InGaAsP (R3m); HISS; excess enthalpy over a mechanical mixture of R-3m InGaP<sub>2</sub> and R-3m InGaAs<sub>2</sub> 17.33 meV per atom